DFT results

Al6Pd4RuCo (I4/mmm)
functional: LDA+SOC
remark: doubtful: it includes the strain energy of another functional's geometry
excess enthalpy over a mechanical mixture of P4/mmm CoPd2Al3 and P4/mmm RuPd2Al3: 2.951 meV per atom